| Compound | Symmetry | System | Functional | Result |
|---|---|---|---|---|
| rhombohedral Ir | No. 166 | - | rMGGAC | density of states within about 0.2 eV of the Fermi level 1.027 states/eV per atom; mean Fermi velocity 5.432 10⁵ m/s |
| Ba2ScSnO6 | Fm-3m | - | HSE06 | density of states within about 0.2 eV of the Fermi level 0.622 states/eV per atom |
| orthorhombic Pd$_3$Cu | No. 47 | - | HSE03 | density of states within about 0.2 eV of the Fermi level 0.926 states/eV per atom; mean Fermi velocity 3.352 10⁵ m/s |
| cubic LaRu$_2$ | No. 227 | lattice parameters set to LaCo$_2$ values | optPBE-vdW | density of states within about 0.2 eV of the Fermi level 1.290 states/eV per atom |
| tetragonal LaPtGe$_3$ | No. 107 | ε_[001] = -1.5%, uniaxial | HSE06 | density of states within about 0.2 eV of the Fermi level 0.212 states/eV per atom; energy relative to the unstrained cell 1.898 meV/atom; uniaxial stress, positive in tension -2.002 GPa |
| orthorhombic WPt | No. 51 | - | PBEsol | density of states within about 0.2 eV of the Fermi level 0.650 states/eV per atom; mean Fermi velocity 4.024 10⁵ m/s; shear modulus (Hill average) 164.5 GPa; Young's modulus (Hill average) 422.9 GPa; Drude plasma energy (mean over directions) 5.142 eV; resistivity times mean free path, ρλ (mean over directions) 9.758 10⁻¹⁶ Ω m² |
| PtGaSi | P4/nmm | - | PBEsol | density of states within about 0.2 eV of the Fermi level 0.327 states/eV per atom; Drude plasma energy (mean over directions) 6.442 eV; Drude plasma energy (in the basal plane) 6.730 eV; Drude plasma energy (along c) 5.821 eV; resistivity times mean free path, ρλ (mean over directions) 11.64 10⁻¹⁶ Ω m²; resistivity times mean free path, ρλ (in the basal plane) 10.67 10⁻¹⁶ Ω m² |
| cubic ZrAuPdAl | No. 216 | - | HSE06 | density of states within about 0.2 eV of the Fermi level 0.336 states/eV per atom; mean Fermi velocity 7.059 10⁵ m/s |
| orthorhombic W$_3$Mo$_3$Al$_2$ | No. 25 | - | r²SCAN+D3(BJ)+SOC | density of states within about 0.2 eV of the Fermi level 0.414 states/eV per atom |
| hexagonal Ni$_2$SnSb | No. 187 | - | r²SCAN | density of states within about 0.2 eV of the Fermi level 0.474 states/eV per atom; mean Fermi velocity 6.796 10⁵ m/s; Drude plasma energy (mean over directions) 6.340 eV; Drude plasma energy (in the basal plane) 6.965 eV; Drude plasma energy (along c) 4.851 eV; resistivity times mean free path, ρλ (mean over directions) 9.707 10⁻¹⁶ Ω m² |
| rhombohedral ZrTe$_2$ | No. 166 | +1% biaxial strain parallel to (0001) | rVV10 | density of states within about 0.2 eV of the Fermi level 0.287 states/eV per atom; mean Fermi velocity 4.263 10⁵ m/s; energy relative to the unstrained cell 1.217 meV/atom; mean in-plane stress, positive in tension 0.667 GPa |
| orthorhombic TiAlSi | No. 63 | lattice parameters set to TiGaSi values | r²SCAN+SOC | density of states within about 0.2 eV of the Fermi level 0.491 states/eV per atom |
| rhombohedral Al$_2$PAs | No. 166 | - | PBEsol | density of states within about 0.2 eV of the Fermi level 0.315 states/eV per atom; shear modulus (Hill average) 50.52 GPa; Young's modulus (Hill average) 129.3 GPa; elastic constant C11 163.4 GPa; elastic constant C12 61.63 GPa; elastic constant C13 71.14 GPa |
| orthorhombic HgSnSe | No. 67 | 4.5 GPa | PBEsol | density of states within about 0.2 eV of the Fermi level 0.146 states/eV per atom |
| orthorhombic BaCaZnAg | No. 38 | - | r²SCAN+SOC | density of states within about 0.2 eV of the Fermi level 0.686 states/eV per atom; mean Fermi velocity 4.153 10⁵ m/s |
| orthorhombic BaSrMg$_4$ | No. 44 | - | HSE06 | density of states within about 0.2 eV of the Fermi level 0.699 states/eV per atom |
| Nb2Si3C5 | P3m1 | - | LDA | density of states within about 0.2 eV of the Fermi level 0.391 states/eV per atom |
| hexagonal LaPtAs | No. 187 | - | rSCAN | density of states within about 0.2 eV of the Fermi level 0.319 states/eV per atom; mean Fermi velocity 3.470 10⁵ m/s |
| hexagonal FeB$_2$ | No. 191 | - | PBEsol | density of states within about 0.2 eV of the Fermi level 0.650 states/eV per atom; mean Fermi velocity 3.346 10⁵ m/s; spin polarisation near the Fermi level -46.68 %; largest spin moment on one atom 0.596 μB |
| trigonal CaLaIrCu | No. 156 | - | LDA | density of states within about 0.2 eV of the Fermi level 0.520 states/eV per atom; mean Fermi velocity 4.597 10⁵ m/s |
| ZrNiCu4 | F-43m | - | HISS | density of states within about 0.2 eV of the Fermi level 0.287 states/eV per atom |
| tetragonal TaVGe | No. 129 | - | HSE06 | density of states within about 0.2 eV of the Fermi level 0.435 states/eV per atom |
| orthorhombic Pt$_2$PdGa | No. 69 | - | BLYP | density of states within about 0.2 eV of the Fermi level 0.595 states/eV per atom |
| hexagonal W$_2$GaC | No. 194 | 3 GPa | HSE12 | density of states within about 0.2 eV of the Fermi level 0.378 states/eV per atom |